At the r2SCAN meta-GGA level, Ag3O in P21/m shows a lightness in the CIE L*a*b* color space of 65, an a* coordinate in CIELAB color space of 0.00, a CIELAB b* of 0.00 and a CIE 1976 a,b chroma of 0.00.